Calculated properties

Task: estimate the GGA-PBEsol result for AcLaTl2SeS3 (Pm).
Answer: volume 30 Å^3/atom